a CuInP2S6-type monolayer of AgLaP2Se6, in a form with no polar shift, on the polar form's lattice
functional: r2SCAN+rVV10
remark: not checked against measurements
relative energy with respect to the polar structure: 110.17 meV per 10-atom cell

a CuInP2S6-type monolayer of CuLaP2Se6, in a form with no polar shift, on its own relaxed lattice
functional: DFT-PBEsol
remark: not checked against measurements
relative energy with respect to the polar structure: 128.47 meV per 10-atom cell

CuInP$_{2}$S$_{6}$-type CuYP$_{2}$S$_{6}$ monolayer, in a form with no polar shift, on the polar form's lattice
functional: HSE06 on r2SCAN+rVV10 geometries
remark: not checked against measurements
relative energy with respect to the polar structure: 167.00 meV per 10-atom cell

CuInP$_{2}$S$_{6}$-type CuBiP$_{2}$Se$_{6}$ monolayer, in a form with the mobile ion in the middle plane, moved towards the phosphorus, on the polar form's lattice
functional: DFT (r2SCAN)
remark: not checked against measurements
relative energy with respect to the polar structure: 129.29 meV per 10-atom cell